| Formula | Space group | Case | Method | Remark | Electron effective mass [mₑ] |
|---|---|---|---|---|---|
| K2LiCrH6 | P-3m1, No. 164 | - | GGA-PBEsol | - | 1.53 |
| C12H8O2S | C2/c, No. 15 | - | GAM | - | 3.90 |
| Hf2ZrSnS8 | P1, No. 1 | P1 ordered phase | rev-vdW-DF2 | doubtful | 0.50 |
| Pb2ZrO2Se2 | I4/mmm, No. 139 | ε_[110] = +2%, uniaxial | r2SCAN+SOC | - | 0.33 |
| C4H12I4N2 | P-1, No. 2 | - | rVV10 | doubtful | 1.25 |
| BaMg2AsBi | Cm, No. 8 | ordered, space group Cm, 61% unlike pairs | GGA-PBEsol | doubtful | 0.34 |
| Cs2NaNF6 | Fm-3m, No. 225 | - | GGA-PBEsol | - | 1.51 |
| Rb2Al2BiAsH2 | Pm, No. 6 | -2.4% uniaxial deformation along [010], cell otherwise fixed | r²SCAN | - | 0.16 |
| C18H10I2O2S2 | P21/c, No. 14 | - | HSE06+D3(BJ) | - | 1.42 |
| MgCd2Zn3Te6 | P3m1, No. 156 | - | r2SCAN+D3(BJ) | - | 0.12 |
| CIN | R3m, No. 160 | external pressure of 1 GPa | r2SCAN+D3(BJ) | - | 0.86 |
| ordered In0.5Sc0.5N | P3m1, No. 156 | - | r2SCAN+rVV10 | - | 0.17 |